Calculated properties

formula & symmetry & method & In 5s orbital occupancy per atom & mean energy of the filled indium 5s states measured from the valence band edge [eV] & In 5p orbital occupancy per atom & mean energy of the filled indium 5p states measured from the valence band edge [eV] & O 2p orbital occupancy per atom & mean energy of the filled oxygen 2p states measured from the valence band edge [eV] \\
\hline
Ca1 In4 O8 Sr1 & R3m, no. 160 & r2SCAN & 0.6 & -4.41 & 0.8 & -2.58 & 5.0 & -1.61 \\